DFT results

At the DFT-PBEsol level, monoclinic LaTaO₄ shows a minimum nearest-neighbour distance for Ta of 1.919 Å.